Formula	System	Method	Remark	Arrhenius desorption energy E_des of the gaseous product, T = 250 °C [eV]	log10 of the first-order rate constant for desorption of the gaseous product in s⁻¹ at 250 °C
amorphous SiO2 with 4.1 OH per nm², carrying the product of O-H* + Ru(C6H6)(chd) → O-Ru(C6H6)(chd·H)*	reaction Ru(C6H6)(chd·H)* + H2 → RuH(C6H6)(chd·H)* + H* (with that H on an atom that held the fragment, and then RuC12H16 leaves to the gas), 1.45 nm² cell, gas at 10 Pa	transition-state theory on ωB97M-V//r²SCAN+rVV10	not checked against measurements; one patch of a glass that a learned potential made; the precursor's own reaction is doubtful; the reference surface relaxed to a lower form; the slab has a lower form; with estimated vibrations	1.35	6.1